DFT results

[B3LYP-D4/C-PCM with 12 explicit outer waters] [NiCl(H2O)5]⁺(aq), octahedral, S = 1: average Ni–Cl bond length = 2.471 Å, average Ni–Ow bond distance = 2.107 Å, count of donated hydrogen bonds to outer-sphere water = 9, total number of HBs accepted from the outer solvating waters = 8